Simulation summary

Si vacancy with added H near the interface of SiO₂ on the polar faces of 4H-SiC, d = 0.7 Å into 4H-SiC, interface 1: SiO₂/Si-face 4H-SiC(0001)
functional: HISS
remark: one site in one model; not checked against measurements
binding energy (positive if bound) relative to a free H atom (charge -2 before and after): 4.43 eV
binding energy (positive if bound) relative to a free H atom (charge -3 before and after): 4.52 eV
binding energy (positive if bound) relative to a free H atom (Fermi level at the CBM of 4H-SiC): 4.52 eV

N on O's site with added H near the interface of amorphous HfO2 on amorphous InGaZn4O7, 0.5 Å into the amorphous InGaZn4O7 from interface 1
functional: HSE06
remark: one site in one model; the defect moves or rebonds away from this site; the passivant doesn't stay bonded at the defect; a nearby site is lower; a lower state of another sort isn't counted; includes a wider rearrangement of the stack; its depth differs with its charge; not checked against measurements
binding energy (positive if bound) relative to a free H atom (charge +4 before and after): 3.63 eV

Si dangling bond (backed by three O) with added H near the interface of SiO2 on Si0.75Ge0.25(001) strained to Si, in the amorphous SiO₂, 3.6 Å away from interface 2
functional: HSE06
remark: one site in one model; a lower structure may be missing; this method missed its lab check
binding energy (positive if bound) relative to a free H atom (charge 0 before and after): 4.23 eV
binding energy (positive if bound) relative to a free H atom (Fermi level at the VBM of Si0.75Ge0.25): 4.23 eV
binding energy (positive if bound) relative to a free H atom (Fermi level at mid-gap of Si0.75Ge0.25): 4.23 eV
binding energy (positive if bound) relative to a free H atom (Fermi level at the CBM of Si0.75Ge0.25): 4.23 eV

V_O–H pair near the monoclinic HfO₂(001)/amorphous SiO₂ heterointerface, within monoclinic HfO₂, 1.5 Å away from interface no. 1
functional: r2SCAN
remark: one site in one model; the defect moves or rebonds away from this site; its rebonding leaves an atom further out short of a bond; includes a wider rearrangement of the stack; not checked against measurements
binding energy (positive if bound) relative to a free H atom (Fermi level at the CBM of monoclinic HfO2): 2.94 eV

SiO2 on Si(001) (model 2), Si dangling bond (backed by three Si, a centre of the Pb family) with added H near the interface, 1.3 Å into the Si from interface 2
functional: HSE06
remark: one site in one model; a lower structure may be missing; this method missed its lab check
binding energy (positive if bound) relative to a free H atom (charge 0 before and after): 3.40 eV
binding energy (positive if bound) relative to a free H atom (Fermi level at the VBM of Si): 3.40 eV
binding energy (positive if bound) relative to a free H atom (Fermi level at mid-gap of Si): 3.40 eV
binding energy (positive if bound) relative to a free H atom (Fermi level at the CBM of Si): 2.99 eV

B on Si's site with added H near the interface of pseudomorphic Si0.75Ge0.25 on Si(001), 3.4 Å into the Si0.75Ge0.25 from interface 1
functional: HISS
remark: one site in one model; not checked against measurements
binding energy (positive if bound) relative to a free H atom (Fermi level at the VBM of Si0.75Ge0.25): 2.28 eV
binding energy (positive if bound) relative to a free H atom (Fermi level at mid-gap of Si0.75Ge0.25): 1.70 eV
binding energy (positive if bound) relative to a free H atom (Fermi level at the CBM of Si0.75Ge0.25): 1.11 eV